Compound; Space group; Theory; Volume [Å³ per atom]
CaU2WO10; P1; r2SCAN meta-GGA; 14.5